First-principles data

## Ni6Co3S8 [R-3m, #166]
GGA-PBE results
ΔEf: -0.42 eV/atom

## Ta2AsSe2 [R3m]
r2SCAN+rVV10 results
ΔEf: -0.83 eV/atom

## HgCd2Cl6 [R-3m, #166]
r2SCAN+rVV10 results
ΔEf: -1.22 eV/atom

## Ca3Y3Pd7 [R3, #146]
r²SCAN results
ΔEf: -0.77 eV/atom

## PdAuSn2 [Pnnm, #58]
r²SCAN results
ΔEf: -0.32 eV/atom

## Re3P7 [Im-3m, #229]
r²SCAN results
ΔEf: -0.30 eV/atom

## UPt3 [I4/mmm, #139]
r²SCAN results
ΔEf: -0.81 eV/atom

## CoUTe2 [P4/nmm, #129]
r²SCAN results
ΔEf: -0.47 eV/atom

## C14 Laves phase YRe2
r²SCAN results
ΔEf: -0.23 eV/atom
observed: formation enthalpy = -32.45 kcal/mol (298 K)

## HfPtGe [Pnma]
r²SCAN results
ΔEf: -0.96 eV/atom

## La2O2BrCl [P4mm, #99]
r²SCAN results
ΔEf: -3.40 eV/atom

## KMgSb [P4/nmm, #129]
r2SCAN+rVV10 results
ΔEf: -0.74 eV/atom

## RbGeBr3 [Pc, #7]
r2SCAN+rVV10 results
ΔEf: -1.18 eV/atom

## Si2Se3F2 [Pmn21]
r2SCAN+rVV10 results
ΔEf: -1.45 eV/atom

## FeBe3 [Pm-3m, #221]
GGA-PBE results
ΔEf: -0.20 eV/atom

## kyawthuite (BiSbO4)
r2SCAN+D4 results
ΔEf: -1.58 eV/atom